Calculated properties

Q: What does PET-MAD-S 1.6 (machine-learned potential) give for TlAlSe2 (space group I4/mcm) (+2.25% biaxial strain in the (100) plane, other dimensions held)?
A: The elastic strain energy is 6.796 meV/atom and the avg. in-plane stress (+ = tension) is 1.719 GPa.

Q: What does PET-MAD-S 1.6+D3(BJ) (machine-learned potential) give for a 2D form of Sn2TiS3Se3 (uniaxially strained by -0.5% along a shortest lattice vector)?
A: The elastic strain energy is 0.140 meV/atom and the uniaxial membrane stress (negative in compression) is -0.278 N/m.

Q: What does CHGNet 0.3.0 (machine-learned potential) give for stannite SnCdCu2Se4 (under biaxial strain of +3% in the (001) plane, other dimensions fixed)?
A: The elastic strain energy is 12.72 meV/atom and the avg. in-plane stress (+ = tension) is 2.530 GPa.

Q: What does Stillinger-Weber (force field) give for ordered Hg0.5Zn0.5S0.5Se0.5 (space group P3m1) (-0.5% biaxial strain parallel to (11-20))?
A: The elastic strain energy is 0.391 meV/atom and the avg. in-plane stress (+ = tension) is -0.532 GPa.

Task: estimate the SevenNet-0 (machine-learned potential) result for HfZrO4 (space group P-4m2) (+3% uniaxial strain along [110], other dimensions held).
Answer: elastic strain energy 13.57 meV/atom and uniaxial normal stress (compression negative) 12.52 GPa

Task: estimate the PBE+D3(BJ) result for HfCl4 (space group P2/c) (+1.5% biaxial strain in the (001) plane, other dimensions held).
Answer: elastic strain energy 0.303 meV/atom and avg. in-plane stress (+ = tension) 0.308 GPa

Q: What does PBE give for ordered Hf0.25Zr0.5Ti0.25O2 (space group Cmm2) (+0.8% biaxial strain parallel to (001))?
A: The elastic strain energy is 1.410 meV/atom and the avg. in-plane stress (+ = tension) is 2.520 GPa.

Task: estimate the PET-OMAD-S (machine-learned potential) result for Ga3ScO6 (space group Cm) (under biaxial strain of +3% in the (001) plane, other dimensions fixed).
Answer: elastic strain energy 15.42 meV/atom and avg. in-plane stress (+ = tension) 6.805 GPa

Q: What does PET-OMat-S (machine-learned potential) give for CuSiP2 (space group I-42d) (+2.4% biaxial strain in the (001) plane, other dimensions held)?
A: The elastic strain energy is 12.02 meV/atom and the avg. in-plane stress (+ = tension) is 4.226 GPa.

Task: estimate the MACE-MPA-0 (machine-learned potential) result for Li4NH (space group I41/a) (-2% biaxial strain in the (100) plane).
Answer: elastic strain energy -2.155 meV/atom and avg. in-plane stress (+ = tension) -0.829 GPa

Task: estimate the PBEsol result for ordered Sc0.6In0.4N (space group R-3m) (+0.8% biaxial strain parallel to (0001)).
Answer: elastic strain energy 1.934 meV/atom and avg. in-plane stress (+ = tension) 3.499 GPa

Task: estimate the MACE-MPA-0 (machine-learned potential) result for HfTiO4 (space group I-4m2) (+1.6% biaxial strain in the (001) plane).
Answer: elastic strain energy 5.525 meV/atom and avg. in-plane stress (+ = tension) 4.207 GPa